Computed values

At the rMS-RPBEl level, LaLuPS [R3m, #160] shows a volume of 23 Å³/atom. At the LDA level, Cs2KRuH6 [Fm-3m, #225] shows a volume of 16 Å³/atom.